Sb3 Sn1 Sr1 Y1 [P4mm] by DFT (r2SCAN) -> ΔEf -0.7 eV atom⁻¹
In1 Mg3 N3 [R3m], (10-11)-oriented surface by DFT (r2SCAN) -> surface energy γ 1.3 J/m^2
Mg3 S5 Sr2 [P3] by DFT (r2SCAN) -> ΔEf -1.9 eV atom⁻¹
Ca4HfSi4O14·5H2O [P1] by r2SCAN+rVV10 -> mass density 3.25 g/cc, energy above the convex hull of competing phases 54 meV/atom, cohesive energy of the solid 5.38 eV atom⁻¹
Ir3 Ni2 Th1 [P6/mmm], compare: mixture by RPBE against the same mixture relaxed again -> RPBE reaction energy for formation from the competing phases -27 meV/atom
Co2 S2 Tl1 [I4/mmm], nonmagnetic calculation by DFT (r2SCAN) -> mass density 7.25 g/cc, cohesive energy of the solid 3.77 eV atom⁻¹, density of states at the Fermi level 1.623 per eV per atom
Ga1 In1 Se3 [Cc] by r2SCAN+rVV10 -> mass density 5.29 g/cc, cohesive energy of the solid 3.45 eV atom⁻¹
N2 O2 W1 Zr1 [P21] by DFT (r2SCAN) -> mass density 8.47 g/cc, energy above the convex hull of competing phases 202 meV/atom, cohesive energy of the solid 6.72 eV atom⁻¹
Bi3 Ga1 Se6 [P3m1] by r2SCAN+rVV10 -> magnetic moment per atom 0.0 Bohr magnetons per atom
Ga1 Mn1 Ru1 [I-4m2] by DFT (r2SCAN) -> mass density 7.60 g/cc, energy above the convex hull of competing phases 350 meV/atom, cohesive energy of the solid 4.10 eV atom⁻¹, density of states at the Fermi level 0.36 per eV per atom
Cu1 O6 Sc2 Te1 [P21/c] by r2SCAN+rVV10 -> average volume per atom 12 Å³ per atom
sodium yttrium sulfide (NaYS2) [R-3m], (10-14)-oriented surface by DFT (r2SCAN) -> surface energy γ 0.5 J/m^2
F12 Fe1 Mn3 V2 [P-1] by r2SCAN+U -> average volume per atom 13 Å³ per atom
LiLu(NO3)4 [P1], (001) surface by DFT (r2SCAN) -> surface energy γ 0.1 J/m^2
Ge1 Mn1 Ti6 [Pmna] by DFT (r2SCAN) -> magnetic moment per atom 0.0 Bohr magnetons per atom
scheelite-type YVO4 [I41/a], (112) surface by DFT (r2SCAN) -> surface energy γ 1.0 J/m^2